Simulation summary

At the DD-PBE0 on HSE06 geometries level, a B–Li defect pair (B$_\text{Mg}$–Li$_\text{Mg}$) in periclase (magnesium monoxide) (charge +1, spin 1/2, about Cs symmetry, nucleus: Mg with 6 O at 2.00 to 2.20 Å, 2.2 Å from the atom with the most spin) (remark: HSE06, which gave the structure, may spread the hole too far) shows a ²⁵Mg nuclear quadrupole coupling constant of 5.88 MHz and a Voronoi spin population of the atom of 0.009 electrons.